Formula, Space group, Case, Method, Remark, Result
Ge–Ge oxidation by H2O2(aq) in the GeH(GeH3)F-GeH3 cluster model of Ge, -, "explicit solvation by 3 further H2O, 1 mol/L etchant, a pathway other than the lowest identified, oxidation proceeding in one step", PBE0-D3(BJ)/SMD//B3LYP-D4, this method missed its lab check; ωB97M-V's barriers for Ge and SiGe are far above those from measured etch rates, Gibbs free energy barrier at 25 °C (largest rise from the reactants or any preceding minimum) 126.6 kJ/mol
amorphous-phase In2O3, -, "In atom (bonded to 5 O at 2.02 to 2.29 Å), defect-free, melt-quenched sample 3", HSE06 on r2SCAN geometries, "such values missed their lab check, which had only other elements; a learned potential made the glass", indium-115 quadrupolar coupling C_Q 323 MHz
wurtzite Zn0.67Mg0.33O with La on 8.33% of the cation sites and compensating vacancies on 4.17% of the cation sites, -, "stress-free, one quasi-random Zn26Mg16La4O48 cell, single domain", HSE06, not checked against measurements, elastic stiffness C11 165 GPa; elastic stiffness C12 89 GPa; elastic stiffness C13 83 GPa; elastic stiffness C33 162 GPa; elastic stiffness C44 39 GPa
reaction TiCpCl3* + H* → TiCl3* + CpH* on Al-terminated γ-TiAl(110), -, -, RPBE//rev-vdW-DF2, this method puts whole depositions too far uphill; may include the slab's own magnetism, reaction energy with each species adsorbed separately 0.59 eV
the reactant complex of the gas-phase ligand exchange Ni(tmeda)Cl2 + BH3 → NiH(tmeda)Cl + BH2Cl, -, triplet; tmeda: tetramethylethylenediamine, PW6B95-D3(BJ)//ωB97X-D3(BJ), not checked against measurements, 298 K enthalpy referenced to the isolated reactants -65.4 kJ/mol
an isolated pair of neutral Cu and Ir atoms, -, "lowest electronic state found, relative to the separate atoms", scalar-relativistic Hartree-Fock, not checked against measurements, interaction potential at an internuclear distance of 0.35 Å 7829.0 eV; interaction potential at an internuclear distance of 0.4 Å 5297.7 eV; interaction potential at an internuclear distance of 0.45 Å 3716.0 eV; interaction potential at an internuclear distance of 0.5 Å 2672.8 eV; interaction potential at an internuclear distance of 0.6 Å 1414.6 eV; interaction potential at an internuclear distance of 0.7 Å 765.2 eV
ordered Hf0.5Zr0.5O2, Pc, "vacant Hf site paired with an interstitial H atom, ordered alloy, ground-state structure in each charge state", HSE06, not checked against measurements, "Fermi level above EV at which the stable charge state changes between -1 and -3, for a hydrostatic volume change of -1.5% 1.700 eV; Fermi level above EV at which the stable charge state changes between -1 and -3, for a hydrostatic volume change of +1.5% 1.654 eV; thermodynamic transition level ε(-1/-3) relative to the valence band maximum under -2% biaxial strain in the (001) plane 1.733 eV; thermodynamic transition level ε(-1/-3) relative to the valence band maximum under +2% biaxial strain in the (001) plane 1.622 eV; CTL (-1/-3) referenced to the valence band edge at -1% strain, uniaxial loading along [100] 1.695 eV; CTL (-1/-3) referenced to the valence band edge at +1% strain, uniaxial loading along [100] 1.658 eV"
amorphous In-Zn oxide (In:Zn = 1:2), -, metal atom (of those within 4 Å) whose 1s level changes most at an O vacancy (charge +2), HSE06 on r2SCAN geometries, "such values missed their lab check, which had only other elements; a learned potential made the glass; some sites aren't minima in HSE06; some sites include a lasting rearrangement of the glass", "mean absolute nuclear quadrupole coupling constant C_Q of indium-115 across 4 sites where that atom is indium 266 MHz; min. absolute ¹¹⁵In QCC (C_Q, 4 In sites) 206 MHz; max. absolute ¹¹⁵In QCC (C_Q, 4 In sites) 372 MHz; 1σ spread in the magnitude of C_Q(¹¹⁵In) across 4 In sites 73 MHz"
gas-phase reaction Al(dmap)Cl2 → Al(CH3N(CH2)CH3)Cl2 + CH3CHO, -, dmap: 1-dimethylamino-2-propoxide, CCSD(T)//PBE0-D3(BJ), the same calculation in ωB97M-V missed its lab check on main-group barriers; the saddle lies below the separated products, ΔH‡_298 (single step) 269.9 kJ/mol
amorphous silicon oxycarbide with 9% C and no H (modelled as Si42C10O64), -, "reaction Si-O + H2O → Si-OH + H-O of one molecule with one Si-O bond, at one 1.61 Å bond picked as typical, with the attacked Si bonded to 4 O, and the leaving O to 2 Si at an angle of 129° to the bond", r2SCAN+rVV10, this method missed its lab check on reaction energies; the glass is a bond-switching model; the attacked bond doesn't fully break, reaction energy relative to the gas-phase molecule and the pristine glass (negative = exothermic) 0.32 eV
reaction Cu(acac)2* + O* → Cu(acac)* + CH3C(O)2CHC(CH3)O* on Cu(111), -, acac: acetylacetonate, optB88-vdW//rev-vdW-DF2, "the same calculation in rev-vdW-DF2 missed its lab check; the saddle is only one stage's, and another may be higher; DFT didn't follow the whole path", Ea relative to separately adsorbed reactants 0.85 eV
amorphous In-Ga-Zn oxide (In:Ga:Zn = 1:1:2), -, "O atom (bonded to 1 Ga and 3 Zn at 1.90 to 2.09 Å), defect-free, quenched sample 3", HSE06 on r2SCAN geometries, such values missed their lab check; a learned potential made the glass, C_Q(¹⁷O) -4.29 MHz